Simulation summary

At the mBJ level, beta-NaFeO2-type MgSiN2 (+1.6% uniaxial deformation along [001]) shows a hole effective mass mh* harmonically averaged over directions of 1.711 m0.

According to r2SCAN+D3(BJ), InGa7Se7S [P3m1] (at 6 GPa) has a hole effective mass mh* harmonically averaged over directions of 0.284 m0.

At the rVV10 level, C4H10N12O8 [C2/c] (P = 6 GPa) shows a hole effective mass mh* harmonically averaged over directions of 1.966 m0.

According to optPBE-vdW, C6H5BrN2 [P-1] (P = 1 GPa) (remark: doubtful) has a hole effective mass mh* harmonically averaged over directions of 3.702 m0.